Mg₃ZnSe₄ (I4̄2m) by WC (remark: doubtful: it includes the strain energy of another functional's geometry) -> formation energy per atom -1.08 eV atom⁻¹
Au₂SnSb (R3m) by DFT-LDA (remark: doubtful: it includes the strain energy of another functional's geometry) -> formation energy per atom -0.06 eV atom⁻¹
BeCa₃O₄ (I4̄2m) by r2SCAN meta-GGA -> formation energy per atom -2.84 eV atom⁻¹
Na₂TiCrSe₄ (P2/m) by MACE-MPA-0 (machine-learned potential) -> formation energy per atom -0.99 eV atom⁻¹
TaNbMo₂P₄ (Amm2) by r2SCAN+SOC -> formation energy per atom -0.85 eV atom⁻¹
half-Heusler NbIrGe (F-43m) by DFT (PBEsol) -> formation energy per atom -0.62 eV atom⁻¹
Nb₂PdPt₅ (C222) by BEEF-vdW -> formation energy per atom -0.60 eV atom⁻¹
ScAsO₃ (R3m) by SevenNet-0+D3(BJ) (machine-learned potential) -> formation energy per atom -2.43 eV atom⁻¹
CsRb3S2 (P-4m2) by r2SCAN meta-GGA -> formation energy per atom -1.21 eV atom⁻¹
GaAlO3 (Pmn21) by DFT (PBEsol) -> formation energy per atom -2.36 eV atom⁻¹
InGa3N4 (P3m1) by PET-MAD-S 1.6 (machine-learned potential) -> formation energy per atom -0.48 eV atom⁻¹
Ru₃Zn (I4/mmm) by HSE06 hybrid DFT -> formation energy per atom 0.19 eV atom⁻¹
V3Pd2 (I4/mmm) by PET-MAD-S 1.6 (machine-learned potential) -> formation energy per atom -0.22 eV atom⁻¹
LaAuOSe (P4/nmm) by SevenNet-l3i5 (machine-learned potential) -> formation energy per atom -1.83 eV atom⁻¹
Ba₃Y (Fm3̄m) by DFT (PBEsol) -> formation energy per atom 0.19 eV atom⁻¹
NaLiMg₂I₆ (Cm) by DFT (PBEsol) -> formation energy per atom -1.25 eV atom⁻¹
Cu₂HgSiSTe₂Se (Cm) by DFT (PBEsol) -> formation energy per atom -0.19 eV atom⁻¹
InVO₄ (I4₁/amd) by HSE06 hybrid DFT -> formation energy per atom -2.09 eV atom⁻¹
Ga2Te3 (I41md) by r2SCAN meta-GGA -> formation energy per atom -0.39 eV atom⁻¹ [experiment: Ga2Te3 (F-43m): formation enthalpy = -193 kJ/mol, or -0.40006 eV/atom (298 K, calorimetry)]
AlNbO₄ (P2/c) by DFT (PBEsol) -> formation energy per atom -2.88 eV atom⁻¹
Al₂BPAs₂ (P3m1) by DFT (PBEsol) -> formation energy per atom -0.09 eV atom⁻¹
Hf2ZrTi3Al6 (C2/m) by HSE06 hybrid DFT -> formation energy per atom -0.43 eV atom⁻¹
Zr3S3SeTe2 (P31m) by rev-vdW-DF2 -> formation energy per atom -1.43 eV atom⁻¹
CsTiO₆Br (P312) by r2SCAN meta-GGA -> formation energy per atom -1.20 eV atom⁻¹